Computed values

At the r2SCAN+rVV10 level, benzenethiol adsorbed on a-Si3N4 surface bearing 4.3 NH2 groups and 4.3 NH groups per nm² (simulation cell cross-section 1.16 nm²) (remark: one patch of a glass that a learned potential made; the slab has a lower form) shows a minimum S(molecule)–H(surface) distance of 2.45 Å, a minimum H(molecule)–N(surface) distance of 2.32 Å and a Bader charge of the adsorbate of -0.01 e.